Computed values

1. substitutional N at the O site in low-density amorphous InGaZnO4 (ρ = 5.24 g/cm³), at the oxygen site bound to zinc at 1.99 and 2.00 Å and to indium at 2.05 and 2.16 Å prior to defect formation: r²SCAN (remark: a learned potential made the glass; not checked against measurements, and a related check on crystals missed; a single hole may be bound too weakly; one site in one model) effective electron–electron correlation energy U 0.36 eV